Compound & Symmetry & Case & Method & Remark & Result \\
\hline
an isolated pair of neutral Mn and As atoms & - & lowest electronic state found, spin-unrestricted & scalar-relativistic r2SCAN & - & excess of α over β electrons at an interatomic distance of 1.3 Å 2; excess of α over β electrons at an interatomic distance of 1.4 Å 4; excess of α over β electrons at an interatomic distance of 1.5 Å 4; excess of α over β electrons at an interatomic distance of 1.6 Å 4 \\
amorphous In-Ga-Zn oxide (In:Ga:Zn = 1:3:6) & - & Ga atom (bonded to 4 O; 3.71 Å from the defect) at an O vacancy holding one H (charge +1; as H on metal; the missing O was bonded to 1 Ga and 3 Zn; nearest metals Ga at 1.7 Å, Zn at 2.1 Å, Zn at 2.4 Å, Zn at 2.8 Å and Zn at 3.3 Å) & HSE06 on r2SCAN geometries & such values missed their lab check; a learned potential made the glass & ⁷¹Ga NMR quadrupolar coupling parameter C_Q 10.6 MHz \\
slab of Si(001) with an otherwise unterminated 2×1 surface & - & band of the Si-H stretch of SiH bonded to three Si (one mode per cell) at the reacting site before the step H* + Cl* → HCl(g) (at neighbouring atoms of two dimers in one row (Si-H and Ge-Cl)), simulation cell of 2.4 nm² & DFT (PBEsol) & - & mean length of the bonds involved in the stretch 1.504 angstrom \\
aqueous reaction H2O + H14Si9 (SMILES [SiH2]1[SiH]2[SiH2][SiH]3[SiH2][SiH]1[SiH2][SiH]3[SiH2]2) → H16OSi9 (SMILES O[SiH]1[SiH2][SiH]2[SiH2][SiH]([SiH3])[SiH2][SiH]1[SiH2]2) & - & in pure water, 1 M undissociated molecules, continuum solvation only & LC-ωPBE-D3(BJ)/SMD//B3LYP-D4 & checked against only a few measurements & ΔG at 25 °C -26.2 kJ mol⁻¹ \\
amorphous mixed oxide of indium, gallium and zinc in the atomic proportions 3:1:1 & - & O vacancy (charge +1; the missing O was bonded to 3 In and 1 Ga; nearest metals Ga at 1.7 Å, In at 2.2 Å, In at 2.5 Å, In at 2.9 Å and In at 3.4 Å) & LAK on r2SCAN geometries & not checked against measurements; a learned potential made the glass; this form is never the stable one in HSE06 & rms EPR linewidth ΔB$_{rms}$ (whole pattern, In, Ga and H hyperfine structure) 195.8 mT; rms width of the whole ESR spectrum from In, Ga and H hyperfine coupling with the dominant nucleus omitted 32.2 mT; normalized participation ratio of the spin density (~170-atom cell) 0.055 \\
4H-SiC & - & ($\mathrm{C_{i}}$–$\mathrm{Si_{C}}$) defect complex, 4H polytype, charge 0, C1 symmetry, local vibrational mode: the 3rd highest of 3, mostly of atoms other than the defect's C, in a phonon gap & DFT (r2SCAN) & - & kinetic energy fraction of the mode localized on a Si neighbor at 1.85 Å from the defect C 0.44; fraction of the mode's kinetic energy on a nearby Si atom (larger contribution of 2 such atoms) 0.21; mode kinetic energy fraction on the smaller contributor of 2 nearby Si atoms 0.21 \\
single O$_2$ molecule in an interstitial position in amorphous 1:2 In-Ga oxide & - & next to a cavity, relaxed structure at charge 0: triplet O$_2$ bound to Ga through one O at 2.26 Å, second O not metal-bound, E$_F$ at CBM, vs. O$_2$(g) & DD-PBE0 & a learned potential made the glass; not checked against measurements, and a related check on crystals missed; without dispersion; one site in one model & formation energy at charge 0 1.83 eV; formation energy at charge -1 0.13 eV; formation energy at charge -2 -0.73 eV \\
*CHCCCH → *CHCCC + *H over Mo(321) & - & - & r2SCAN+rVV10//rev-vdW-DF2 & not checked against measurements & reaction energy with each species adsorbed separately -0.41 eV \\
CsCl-type RuAl & - & vanadium incorporated on the Al sublattice & DFT (r2SCAN) & not checked against measurements & V$_{rel}$ -0.1 Å^3; rate of change of formation energy with (001) in-plane biaxial tensile strain 2 meV/%; strain derivative of the defect formation energy under uniaxial tension along [100] 1 meV/% \\
the Σ3 (774)/(558)[1-10] asymmetric tilt grain boundary in bcc W & - & - & RPBE & not checked against measurements & work of separation into two free surfaces 4.60 J/m^2 \\
the reaction SiIN(CH3)2* → N(CH3)2* + SiI* on Si-terminated C54-TiSi2(111) & - & - & harmonic transition-state theory on rev-vdW-DF2 & this method missed its lab check on barriers & decadic logarithm of the forward rate coefficient in s⁻¹ at 200 °C 7.4; decadic logarithm of the forward rate coefficient in s⁻¹ at 300 °C 8.3; decadic logarithm of the forward rate coefficient in s⁻¹ at 400 °C 9.0 \\
amorphous HfO$_2$ surface with an OH density of 6.7 nm⁻² & - & reaction C3H9OSi* + H* → C3H10OSi at a full inhibitor layer of methoxytrimethylsilane (bound by SiMe3(OMe) + H* → SiC3H9* + CH4O; 2.5 per nm²), supercell area of 1.19 nm² & transition-state theory on rev-vdW-DF2//r2SCAN+rVV10 & r2SCAN+rVV10 missed its lab check on layers' densities and losses; one patch of a glass that a learned potential made & log10 of net reaction events per site per second at 150 °C, disregarding competing reactions -4.7; log10 of net reaction events per site per second at 250 °C, disregarding competing reactions -0.3; log10 of net reaction events per site per second at 350 °C, disregarding competing reactions 2.6; log10 of net reaction events per site per second at 450 °C, disregarding competing reactions 4.7 \\
gas-phase unimolecular decomposition of the GaHCl$_2$ cation to GaCl$_2$ + H⁺ & - & - & ωB97M-V//ωB97X-D3(BJ) & not checked against measurements & reaction energy for dissociation at 0 K 5.81 eV \\
AlF* + H* → Al* + HF* on the Rh(211) surface & - & - & r2SCAN+rVV10//rev-vdW-DF2 & the same calculation in rev-vdW-DF2 missed its lab check; the slab's lower magnetic state isn't used & energy barrier measured from the isolated adsorbed reactants 2.08 eV \\
amorphous mixed oxide of indium, gallium and zinc in the atomic proportions 5:1:3 & - & In atom (neighbours O at 2.11, 2.19, 2.21, 2.25, 2.34 and 2.42 Å; nearest metal Ga at 3.03 Å; 4.7 Å from the defect) at an O vacancy (charge +1; the missing O was bonded to 2 In, 1 Ga and 1 Zn; nearest metals Ga at 1.8 Å, Zn at 2.0 Å, In at 2.5 Å, In at 3.0 Å and Ga at 3.5 Å) & DFT (r2SCAN) & not checked against measurements; a learned potential made the glass; this method's Ga and In couplings were 30 to 70% too small in two measured radicals; the isotropic part lacks core polarization; this form is never the stable one in HSE06 & isotropic hyperfine constant A$_{iso}$ of ¹¹⁵In 39.5 MHz; smallest-magnitude principal value of the ¹¹⁵In hyperfine tensor 38.5 MHz; ¹¹⁵In hyperfine coupling tensor principal component (intermediate in magnitude) 39.4 MHz; largest-magnitude eigenvalue of the In-115 hyperfine matrix 40.7 MHz \\
EtSH adsorbed on hydroxylated monoclinic ZrO2(-111), with 4.5 bridging OH per nm² & - & molecular adsorption, coverage 0.75 nm⁻² & RPBE-D3//r2SCAN+rVV10 & not checked against measurements; at best metastable, as a reacted form is lower in r2SCAN+rVV10 & E$_{slab}$+ads − E$_{slab}$ − E$_{ads}$,free -0.82 eV \\
amorphous mixed oxide of indium, gallium and zinc in the atomic proportions 1:4:1 & - & Ga atom (neighbours O at 1.79, 1.88 and 1.92 Å; nearest metal In at 3.12 Å; 1.79 Å from the defect) with the most spin in its sphere at an O vacancy (charge +1; the missing O was bonded to 1 In and 2 Ga; nearest metals In at 1.4 Å, Ga at 1.8 Å, Ga at 3.2 Å, Ga at 3.3 Å and Ga at 3.4 Å) & HSE06 on r2SCAN geometries & a learned potential made the glass; this form is never the stable one in HSE06 & site-projected s spin magnetisation (PAW sphere) 0.058 electrons; n$_p$↑ − n$_p$↓ within the atomic PAW sphere 0.081 electrons; d contribution to the atomic spin moment inside the PAW sphere 0.014 electrons \\
aqueous cleavage of the B-O bond of [B(OH)2F-OSiH3]⁻ (a cluster model of borosilicate glass) by water & - & 3 further explicit waters, in pure water, dissociative path & ωB97M-V/SMD//B3LYP-D4 & this method missed its lab check & overall free-energy barrier ΔG‡ (25 °C, largest climb from the reactants or any earlier minimum) 64.5 kJ mol⁻¹; log₁₀(k$_{TST}$/s⁻¹) per bond (pure H₂O, 25 °C) 1.5 \\
HfSiO$_4$ in non-crystalline form & - & reaction Hf-O + H2O → Hf-OH + H-O of one molecule with one Hf-O bond, one bond chosen for product stability, 1.87 Å long, coordination 6 O at the attacked Hf and 2 Hf at the leaving O, angle at that O 149° & r2SCAN on r2SCAN+rVV10 geometries & the same calculation in r2SCAN+rVV10 missed its lab check on reaction energies; a learned potential made the glass; other bonds change too; the search is unsure in glasses with a metal; the molecule splits at another bond first; the attacked bond doesn't fully break & overall reaction energy from the free gas molecule and guest-free glass to the product (negative if downhill) -1.53 eV \\
antiparallel HfSe$_2$ bilayer undergoing an interlayer translation from the AbC AcB to the AbC BaC registry & - & P = 1 GPa along the layer normal, ABC notation starting at the bottom, uppercase for anion sites & r2SCAN+rVV10 & not checked against measurements & C$_{11}$ (2D, monolayer) 78.9 N/m; C$_{12}$ (2D, monolayer) 14.5 N/m \\
amorphous In-Ga-Zn oxide (In:Ga:Zn = 3:1:2) & - & In atom (bonded to 5 O at 2.04 to 2.21 Å), defect-free, quenched sample 6 & HSE06 on r2SCAN geometries & such values missed their lab check, which had only other elements; a learned potential made the glass & QCC C_Q for In-115 -355 MHz \\
am-Ga$_2$O$_3$ & - & O atom (bonded to 3 Ga at 1.86 to 1.94 Å) (the highest in coupling of 3 such), quenched structure 2, no defects & LAK on r2SCAN geometries & such values missed their lab check; a learned potential made the glass & C_Q(¹⁷O) 5.45 MHz \\
MoIr3 & P63/mmc & - & PBEsol + Boltzmann transport & the same calculation in r2SCAN missed its lab check & phonon-limited electrical resistivity along a at 373 K 17.5 micro-ohm cm; electrical resistivity due to phonon scattering at 373 K, current along c 17.0 micro-ohm cm; average electrical resistivity over crystal directions at 373 K, phonon scattering only 17.3 micro-ohm cm \\
gas-phase dissociation HfCp(OH)3 → Hf(OH)3 + Cp & - & - & ωB97M-V//ωB97X-D3(BJ) & not checked against measurements & bond strength (BDE, 0 K) 4.18 eV \\
beta-Si3N4 & P63/m & O on N's site next to O on N's site, charge 0, C1 symmetry, atom: the defect's O with the shorter distance to its nearest Si, with 2 Si as neighbours & DFT (r2SCAN) & the structure may be metastable in r2SCAN & on-site force constant along the stiffest axis (all other atoms fixed) 61.6 eV/Å²; on-site IFC (intermediate axis, other atoms fixed) 10.4 eV/Å²; on-site force constant along the softest direction (all other atoms fixed) 7.23 eV/Å² \\
fluorinated ($\bar{1}$11)-oriented slab of monoclinic ZrO$_2$ with 18.0 × 10¹⁴ fluorine atoms per cm² & - & reaction Zr* + 4 F* + 2 HNMe2(g) → Zr vacancy + ZrF2(NMe2)2(g) + 2 HF(g) at a top Zr atom (originally bonded to already come out onto the surface, 6.4 Å from its site, and has 6 F), on a reconstructed surface, cell area 1.33 nm² & r2SCAN+rVV10 & this method missed its lab check on which materials etch; the surface has many rebuilt forms, and lower ones may exist; the surface is metastable, as it has a lower form & total reaction energy per atom removed 4.85 eV \\
amorphous SiO$_2$ surface with an OH density of 4.1 nm⁻² & - & reaction C2H5O* + H2O → EtOH + OH* at a full inhibitor layer of ethanol (bound by EtOH + OH* → C2H5O* + H2O; 3.4 per nm²), supercell area of 1.45 nm² & rev-vdW-DF2//r2SCAN+rVV10 & r2SCAN+rVV10 missed its lab check on layers' densities and losses; one patch of a glass that a learned potential made; the slab has a lower form & reaction energy from the separated reactants to the adsorbed products -0.40 eV; ΔE, separated reactants → separated products 0.15 eV; desorption energy of the gaseous by-product 0.55 eV \\
fourth transition state in the aqueous cleavage of the Si-N bond of Si(NHSiH3)F2-NHSiH3 (a cluster model of silicon nitride) by HF with H3O⁺ & - & 3 further explicit waters, etchant at 1 mol/L, its parts already together, associative path; at this point: Si-O forms & ωB97M-V/SMD//B3LYP-D4 & - & Wiberg bond index (WBI) for the Si-N bond to the departing group 0.54; central Si atomic charge (IAO) 1.98 e; charge of the departing N atom in the intrinsic atomic orbital basis -0.95 e; Wiberg bond index (WBI) for the incipient Si–O bond 0.05 \\
cyclo[C(CH(CH3)2)CH2CH2C(CH3)CHCH] adsorbed on Ru(0001) & - & - & optB88-vdW//rev-vdW-DF2 & the same calculation in rev-vdW-DF2 missed its lab check on binding energies & adsorption free energy in the harmonic approximation at 200 °C and 10 Pa -0.96 eV; adsorption free energy in the harmonic approximation at 300 °C and 10 Pa -0.65 eV; adsorption free energy in the harmonic approximation at 400 °C and 10 Pa -0.35 eV \\
gaseous W(NH2)5 & - & - & ωB97M-V//PBE0-D3(BJ) & - & spin multiplicity 2S+1 of the electronic ground state 2 \\
solid Ni(C8H17N4)2 (C8H17N4 has SMILES CN(C)N=CC=N[N-]C(C)(C)C) & - & molecular crystal, space group P$\bar{1}$, Z = 2 in the primitive cell & PBE0-D4//rev-vdW-DF2 & the same calculation in rev-vdW-DF2 missed its lab check on differences between like compounds & static-lattice sublimation energy 116.1 kJ mol⁻¹; ΔH$_{sub}$(298 K) estimated as ΔE$_{static}$ − 2RT 111.2 kJ mol⁻¹; D4 contribution to ΔE$_{sub}$ (static) 130.8 kJ mol⁻¹ \\
Σ11 (113)[1-10] symmetric tilt grain boundary in rock-salt ZrN & - & - & DFT (PBEsol) & not checked against measurements & GBE (grain boundary energy) 2.552 J/m^2 \\